First-principles data

According to HSE06, interstitial O near the interface of SiO2 on 4H-SiC(11-20) (1.1 Å into the 4H-SiC from interface 2, bonded to 2 Si at charge 0, bonded to 2 Si at charge -2) (remark: one site in one model; its rebonding leaves an atom further out short of a bond; the defect moves or rebonds away from this site; its depth differs with its charge; this method missed its lab check; includes rebonding) has a vertical level above valence band of 4H-SiC (charge -1 to 0) of 0.28 eV, a relaxation energy after the vertical transition (charge -1 to 0) of 1.45 eV and a mass-weighted displacement ΔQ between the charge states (0/-1) of 12.6 amu^½ Å.